Simulation summary

According to DFT (r2SCAN), the trigonal Pd<sub>2</sub>CuIn (11-20) surface in P3m1, trigonal (film 7.3 angstroms in thickness) has an E<sub>vac</sub> − E<sub>F</sub> of 4.40 eV.
At the DFT (r2SCAN) level, the point defect Al<sub>Ni</sub> in tetragonal Pd<sub>5</sub>Ni<sub>2</sub> in I4/mmm, tetragonal (1/10 substitution) (remark: doubtful: it includes the strain energy of another functional's geometry) shows a substitution energy of -2.05 eV.
At the hybrid DFT (HSE06) level, the tetragonal ordered BaSe<sub>0.5</sub>Te<sub>0.5</sub> (110) surface in P4/mmm, tetragonal (film 6.8 angstroms in thickness) shows a VBM depth below vacuum of 4.84 eV.
At the DFT (PBEsol) level, the monoclinic Ba<sub>2</sub>CN<sub>2</sub>I<sub>2</sub> (010) surface in C2/m, monoclinic (film 7.1 angstroms in thickness) shows a γ<sub>surf</sub> of 0.27 J/m^2.
At the DFT (r2SCAN) level, hexagonal LaIr<sub>2</sub>Al<sub>3</sub> in P6/mmm, hexagonal shows a lattice parameter a of 5.522 Å and a unit-cell parameter c of 4.103 Å.
At the DFT (r2SCAN) level, the tetragonal YCoSi (100) surface in P4/nmm, tetragonal (film 5.9 angstroms in thickness) shows a density of electronic states g(E) within roughly 0.2 eV on either side of the Fermi level of 0.858 states/eV per atom.
According to rev-vdW-DF2, tetragonal TaIr<sub>2</sub>RuSi<sub>2</sub> in I4mm, tetragonal (remark: doubtful: the average over energy may be far from the value at the Fermi level itself, and can even change the other way) has a density of electronic states g(E) within roughly 0.4 eV on either side of the Fermi level of 0.313 states/eV per atom.
According to DFT (r2SCAN), tetragonal BaSrLa<sub>2</sub>Al<sub>4</sub>O<sub>12</sub> in I4/mmm, tetragonal has a ρ of 5.974 g cm⁻³, a mean nearest-neighbour (NN) spacing of 2.059 Å, a lattice parameter a of 5.411 Å, a unit-cell parameter c of 15.24 Å, a mean Ba–neighbor distance (12 nearest neighbors) of 2.754 Å and a mean Sr–neighbor distance (12 nearest neighbors) of 2.736 Å.
According to hybrid DFT (HSE06), the neutral point defect C<sub>i</sub> in monoclinic La<sub>3</sub>InO<sub>3</sub> in C2/m, monoclinic (28-atom supercell) (remark: doubtful) has a density of electronic states g(E) within roughly 0.4 eV on either side of the Fermi level of 0.171 states/eV per atom.
At the hybrid DFT (HSE06) level, a (010) film of AuAg4Sn (about 9 Å thick (on the ordered crystal's own axes), with Ga for the outermost Sn) shows an E<sub>vac</sub> − E<sub>F</sub> of 4.00 eV.
At the PBEsol+DMFT level, LiVOsSn in F-43m shows a calculated energy band gap of 0.00 eV.
According to TASK, a 2D slab of AuAlClBr<sub>3</sub> (remark: doubtful) has an electron affinity χ of 2.76 eV.
According to DFT (r2SCAN), the neutral point defect V<sub>Sr</sub> in orthorhombic SrCaCuGe<sub>2</sub>Si in Fmmm, orthorhombic (24-atom supercell, referenced to the pure elements) has an E<sub>f</sub> of 3.53 eV.
At the hybrid DFT (HSE06) level, CaAgGe2 in Pnma shows a density of electronic states g(E) within roughly 0.4 eV on either side of the Fermi level of 0.222 states/eV per atom.
According to r2SCAN+rVV10, the point defect In<sub>Ir</sub> in tetragonal TaIrCo<sub>6</sub> in P4/mmm, tetragonal (1/4 substitution) has a density of electronic states g(E) within roughly 0.4 eV on either side of the Fermi level of 0.855 states/eV per atom, a near-E<sub>F</sub> spin polarization of -54.63 %, a total magnetization of the cell of 32.41 μB and a max. atomic spin moment m<sub>s</sub> of 1.758 μB.
At the PET-OMAD-S+D3(BJ) (machine-learned potential) level, the point defect Sn<sub>As</sub> in alpha-arsenic (1/54 substitution) (remark: doubtful: it relaxed to a cell whose proportions differ from the given one's by over 8%) shows a substitution energy of -0.07 eV.
According to PET-OMAD-S (machine-learned potential), the neutral point defect V<sub>Hf</sub> in tetragonal Hf<sub>4</sub>NiSi in I422, tetragonal (24-atom supercell, referenced to the pure elements) has an E<sub>f</sub> of 2.92 eV.
According to MACE-MPA-0 (machine-learned potential), hexagonal Ti<sub>3</sub>Fe<sub>3</sub>AsP<sub>2</sub> in P-62m, hexagonal has a bulk modulus B<sub>0</sub> of 191 GPa.
At the MACE-MPA-0 (machine-learned potential) level, tetragonal WRu<sub>2</sub> in I4<sub>1</sub>/amd, tetragonal shows a cell volume per atom of 14.7 Å3/atom.
At the DFT (PBEsol) level, monoclinic PtPd<sub>5</sub> in C2/m, monoclinic shows a cell volume per atom of 14.6 Å3/atom.
According to PET-OMAD-S+D3(BJ) (machine-learned potential), monoclinic Sb<sub>4</sub>S<sub>2</sub>SeTe<sub>3</sub> in Cm, monoclinic has a Voigt–Reuss–Hill shear modulus of 21.19 GPa, a Young's modulus E in the Hill approximation of 55.52 GPa and a VRH Poisson's ratio of 0.310.
At the hybrid DFT (HSE06) level, a neutral Ca vacancy in CaNi4Sb2 in P42/mnm (28-atom cell) shows a density of electronic states g(E) within roughly 0.4 eV on either side of the Fermi level of 0.547 states/eV per atom.
According to DFT (r2SCAN), the (110) surface of FeCo4Pt5 in Pmmm (8.6 Å film) has a mean nearest-neighbour (NN) spacing of 2.584 Å, a slab thickness between the outermost nuclei of 6.584 Å and a shortest nearest-neighbor distance of 2.528 Å.
At the DFT (r2SCAN) level, orthorhombic LuPtAl in Pnma, orthorhombic shows a calculated energy band gap of 0.00 eV.
At the hybrid DFT (HSE06) level, the (0001) surface of Cs2ThI6 in P-3m1 (13.7 Å film) shows a γ<sub>surf</sub> of 0.02 J/m^2.
According to DFT (r2SCAN), Ag2TeS2Se in Cmc21 has a cell volume per atom of 26.8 Å3/atom.
According to DFT (PBEsol), the tetragonal Hf<sub>2</sub>Ni<sub>2</sub>AlSb (100) surface in I-42d, tetragonal (film 10.5 angstroms in thickness) has a γ<sub>surf</sub> of 2.12 J/m^2.
According to DFT (r2SCAN), the tetragonal Heusler FeRh<sub>2</sub>Sn (100) surface (film 4.1 angstroms in thickness) has a density of electronic states g(E) within roughly 0.2 eV on either side of the Fermi level of 0.914 states/eV per atom, a near-E<sub>F</sub> spin polarization of -52.32 % and a max. atomic spin moment m<sub>s</sub> of 3.490 μB.
According to DFT (r2SCAN), the trigonal BiGaTeO<sub>6</sub> (11-20) surface in P312, trigonal (film 5.2 angstroms in thickness) has a γ<sub>surf</sub> of 1.12 J/m^2.
According to hybrid DFT (HSE06), Si substituting for As (site 3 of 3) in Al5BN3As3 in P3m1 (1 in 12) has a substitution energy of 1.25 eV.
According to MACE-MPA-0 (machine-learned potential), the neutral point defect V<sub>Ba</sub> in tetragonal Ba<sub>2</sub>ScPd<sub>4</sub>Sb<sub>3</sub> in P-4m2, tetragonal (30-atom supercell, referenced to the pure elements) has an E<sub>f</sub> of 2.93 eV.
According to PET-OMat-S (machine-learned potential), SrAgAl2Si in Imm2 has a cell volume per atom of 21.0 Å3/atom.